| compound | space group | system | functional | E_vac − E_CBM [eV] | lab value |
|---|---|---|---|---|---|
| delta′-SrSiO3 | P21/c | (10-2) surface, ending in O (out of SrO) over Sr (out of SrO) and Si, from the bulk band edges | HSE06 | -0.1 | - |
| SrLa₂O₄(110) surface | Fd3̄m | terminated by half a plane of La, with O beneath, from the bulk band edges | r2SCAN | -0.1 | - |
| Nb₂RuPdSn₂(001) surface | I4̄2d | RuPd-terminated, with Nb₂Sn₂ beneath, from the bulk band edges | r2SCAN | 3.6 | - |
| Nb₂VO₆(110) surface | P4₂/mnm | terminated by 3 O, with Nb₄V₂O₆ beneath, from the bulk band edges | r2SCAN | 4.3 | - |
| ordered Mg₀.₅Zn₀.₅Se(100) surface | Pmc2₁ | MgSe-terminated, with ZnSe beneath, from the bulk band edges | HSE06 | 3.3 | - |
| ordered ZnSn₀.₅Ge₀.₅P₂(101) surface | I4̄ | P-terminated, with Zn, P and Ge beneath, from the bulk band edges | r2SCAN | 4.0 | - |
| CsNa₂BO₃(110) surface | Pmmn | terminated by half a plane of Cs, with Na beneath, from the bulk band edges | HSE06 | -1.6 | - |
| theta-Al2O3 | C2/m | (20-1) surface, ending in Al over O, from the bulk band edges | HSE06 | 2.5 | Al2O3 (amorphous): electron affinity 3 eV |